Simulation summary

| Crystal | Symmetry | Case | Theory | Surface energy per unit area [J/m^2] |
|---|---|---|---|---|
| Ti2AlN | R-3m | (10-14) surface, ending in Ti over AlN | r²SCAN | 1.59 |